Bi2 Se1 Te1 in P3m1, -1% (0001) biaxial strain
functional: PBE+D3(BJ)
V/N: 31.0 A^3/atom

Cr1 N4 Nb3 in Imm2, -0.5% (010) biaxial strain
functional: PBEsol
maximum distance from Nb to its first-shell neighbors: 2.240 Å
strain along the (010) plane normal: 0.210 %